First-principles data

formula; system; method; remark; log10 of the uptake rate on Ru(0001) over that on SiOCH (150 °C); log10 of the uptake rate on Ru(0001) over that on SiOCH (250 °C)
bare Ru(0001) versus methylated amorphous SiO2 (a model of SiOCH), with 2.8 Si-CH3 and 1.4 OH per nm²; "initial uptake of bis(cyclopentadienyl)ruthenium after the inhibitor butylphosphonic acid (100 Pa; a layer with a one-molecule gap in each cell wherever it stays, which leaves SiOCH with none), precursor at 10 Pa"; transition-state theory on optB88-vdW//r2SCAN+rVV10 (no better than guessing on published processes); "r2SCAN+rVV10 missed its lab check on sticking probabilities; first steps on ideal surfaces, not a film's selectivity; one patch of a glass that a learned potential made; the slab may have a lower form; this approach missed its lab check on selectivity; uptake on Ru(0001) is rough; uptake on SiOCH may be too low"; 0.0; -1.0